formula, symmetry, case, theory, remark, result
CaAl4, I4/mmm, 0.2 atomic percent excess aluminum, PBEsol + transition-state theory with r²SCAN vibrations, the same calculation in r2SCAN missed its lab check on diffusion in compounds; a lower path may exist, "E_a(Al, ∥ c, 300 °C) for net transport, non-tracer 0.72 eV; log₁₀(D_c / cm² s⁻¹) for net Al transport at 100 °C (non-tracer) -12.2; log₁₀(D_c / cm² s⁻¹) for net Al transport at 300 °C (non-tracer) -8.8; log₁₀(D_c / cm² s⁻¹) for net Al transport at 400 °C (non-tracer) -7.8"
LuAl2, Fd-3m, 0.2 atomic percent excess aluminum, r²SCAN + transition-state theory with r²SCAN vibrations, this method missed its lab check on diffusion in compounds; a lower path may exist, "activation energy for net-transport (not tracer) diffusion of Al at 300 °C 2.32 eV; log₁₀(D / cm² s⁻¹) for net Al transport at 100 °C (non-tracer) -36.6; log₁₀(D / cm² s⁻¹) for net Al transport at 300 °C (non-tracer) -25.8; log₁₀(D / cm² s⁻¹) for net Al transport at 400 °C (non-tracer) -22.7; diffusion prefactor D_0 for net transport of aluminum, not tracer 3e-06 cm²/s; diffusion activation volume of Al, net mass transport rather than tracer 1.14 atomic volumes"
LaAl2, Fd-3m, no deviation from stoichiometry, PBEsol + transition-state theory with r²SCAN vibrations, the same calculation in r2SCAN missed its lab check on diffusion in compounds; a lower path may exist, activation energy for net-transport (not tracer) diffusion of Al at 300 °C 2.34 eV; log₁₀(D / cm² s⁻¹) for net Al transport at 100 °C (non-tracer) -33.0; log₁₀(D / cm² s⁻¹) for net Al transport at 300 °C (non-tracer) -22.0; log₁₀(D / cm² s⁻¹) for net Al transport at 400 °C (non-tracer) -18.9
AlSc, Pm-3m, 0.2 atomic percent excess scandium, r²SCAN + transition-state theory with r²SCAN vibrations, this method missed its lab check on diffusion in compounds; a lower path may exist, "activation energy for net-transport (not tracer) diffusion of Al at 300 °C 2.47 eV; log₁₀(D / cm² s⁻¹) for net Al transport at 100 °C (non-tracer) -34.5; log₁₀(D / cm² s⁻¹) for net Al transport at 300 °C (non-tracer) -23.2; log₁₀(D / cm² s⁻¹) for net Al transport at 400 °C (non-tracer) -20.0; diffusion prefactor D_0 for net transport of aluminum, not tracer 0.03 cm²/s; diffusion activation volume of Al, net mass transport rather than tracer 0.88 atomic volumes"